| Compound | System | Method | Remark | log10(k_Eyring/s⁻¹) per bond at 80 °C with 1 mol/L pre-associated etchant | log10(k_Eyring/s⁻¹) per bond at 160 °C with 1 mol/L pre-associated etchant |
|---|---|---|---|---|---|
| H2SO4-aided reaction of Si(OH)3-NH2 (SiN cluster model) with liquid water to break the Si-N bond | associative reaction path, 1 M etchant as a preformed complex, 3 added explicit waters | ωB97M-V/C-PCM//B3LYP-D4 | this method missed its lab check; the change with temperature is unreliable; ωB97M-V's Si-N barriers are far below those from measured etch rates | 9.1 | 9.6 |